Calculated properties

formula	case	method	remark	log10 of the reaction probability per collision from the gas (300 °C, if the layer doesn't block it)
the reaction Al(C2H5)3* → Al(C2H5)2* + C2H5* on Al/Ni-terminated NiAl(110) precovered with 3.2 C2H5 per nm²	0.94 nm² cell	harmonic transition-state theory on optB88-vdW//rev-vdW-DF2	the same calculation in rev-vdW-DF2 missed its lab check on clean surfaces' barriers; the saddle has no imaginary mode on a rigid slab; any barrier to entering the layer is left out; may be too fast, as any rise to the separated fragments isn't counted	-0.2